According to DFT-HSE06, Li3NpS3 (R-3) has a calculated minimum direct energy gap of 2.62 eV.

According to r2SCAN+rVV10, K2ZnGeBr6 (R3) has a number of electrons in occupied 4p states per Ge atom of 1.7, a number of electrons in occupied 4p states per Br atom of 5.5 and a band center ε_4p − E_VBM of occupied Br states of -2.03 eV.